hexagonal lanthanum sesquioxide (P-3m1), O_i, charge -1, spin 1/2, about C2h symmetry, nucleus: La with 8 O at 2.39 to 2.83 Å, 2.69 Å from the atom with the most spin, mean of 2 alike by HSE06 (remark: this charge is never the stable one; the isotropic part lacks core polarization) => smallest-magnitude principal value of the HFC tensor A(¹³⁹La) -12.0 MHz, lanthanum-139 principal hyperfine constant A2 (second largest in magnitude) -20.2 MHz, lanthanum-139 principal hyperfine constant Azz (largest in magnitude) -20.5 MHz